DFT-HSE06 run on amorphous LaAlO3, O vacancy (remark: this method missed its lab check; a learned potential made the glass; only 3 of 6 sites gave a value) finished: σ of the vertical level E − E_V over sites, q = -2 → -1 = 0.61 eV
r2SCAN+rVV10 run on silicon-boron-oxygen glass (17 at.% Si, 74 at.% B and 9 at.% O, 2.063 g/cm3) (remark: a learned potential made the glass) finished: minimum thermal conductivity at 300 K (Cahill-Pohl model) = 1.5 W/mK, high-temperature limit of the Cahill-Pohl minimum thermal conductivity = 2.3 W/mK, longitudinal acoustic velocity = 9.37 km/s, S-wave velocity = 5.69 km/s
r2SCAN+rVV10 run on SiC0.356N0.867 glass (2.666 g/cm3) (remark: a learned potential made the glass) finished: c_v (harmonic, 500 K) = 0.990 J g⁻¹ K⁻¹, c_v (harmonic, 600 K) = 1.06 J g⁻¹ K⁻¹
r2SCAN+rVV10 run on SiN:H glass (79 at.% Si, 11 at.% N and 10 at.% H, 2.283 g/cm3) (remark: a learned potential made the glass; this method failed its lab check; its conductivities tend to be low) finished: thermal conductivity (Allen-Feldman, 600 K) = 0.764 W/mK